Calculated properties

Al5P2As2Sb (space group #160) by HISS => average electron effective mass 0.32 mₑ
ScPt2Zn3 (space group P6/mmm) by PET-MAD-S 1.6 (machine-learned potential) => elastic stiffness constant C44 53.56 GPa, ν_H 0.333, isotropic aggregate V_P 4.291 km s⁻¹, transverse sound velocity v_t of the polycrystalline aggregate 2.145 km s⁻¹, elastic Debye temperature θ_D 283.3 K
NiZnSn2O6 (space group #146) by DFT-PBEsol => elastic stiffness constant C44 53.84 GPa, maximum spin magnetic moment on a single atom 1.570 Bohr magnetons, ν_H 0.335, isotropic aggregate V_P 6.158 km s⁻¹, transverse sound velocity v_t of the polycrystalline aggregate 3.069 km s⁻¹, elastic Debye temperature θ_D 458.3 K
Ba2LaTaSe6 (space group #148) by DFT-r2SCAN => heat of formation -1.79 eV atom⁻¹